Computed values

CAM-B3LYP gives luzonite Ga0.75Al0.25As a computed VBM–CBM gap of 3.92 eV. Measurements on Ga0.75Al0.25As (alloy, F-43m) find a band gap of 1.81 eV (film, 300 K, direct, reflectivity).